Computed values

laffittite (AgHgAsS3) (biaxially strained by -4.5% in the (001) plane) was studied in LDA (remark: doubtful), where its mh* (harmonic average over directions) equals 1.022 m0.
ScInNb2O8 (P2) (+3% shear strain between [001] and [010]) was studied in PBE, where its theoretical minimum direct energy gap equals 3.341 eV.
ordered SnS1.25Se0.75 (Cm) (biaxially strained by -0.8% in the (001) plane) was studied in PBEsol, where its strain energy Es equals 1.023 meV/atom and its mean in-plane stress σ∥ (positive = tensile) equals -0.794 GPa.
Within EAM (force field), Co2 Ni1 Pt1 (P4/mmm) is found to have an incompressibility of 198 GPa.
Ge2 Sb1 Sc1 Se5 (P3m1) (-3% [1-100] uniaxial strain) was studied in rev-vdW-DF2, where its lattice parameter along the a axis equals 3.881 Å, its length of lattice vector c equals 16.11 Å, its volumetric mass density equals 5.483 g/cm3, its mean nearest-neighbour (NN) spacing equals 2.710 Å, its minimum distance from Ge to its nearest neighbors equals 2.709 Å and its d_max from Ge to its first coordination shell equals 2.890 Å.
Sc2O2Se (I4/mmm) was studied in PBEsol, where its mh* (harmonic average over directions) equals 0.470 m0.
YScInN3 (Imm2) was studied in rSCAN, where its theoretical minimum direct energy gap equals 1.976 eV.
Within MACE-MPA-0 (machine-learned potential), Ag1 Mn6 Ni1 (P4/mmm) is found to have a V/N of 13.1 Å³ per atom.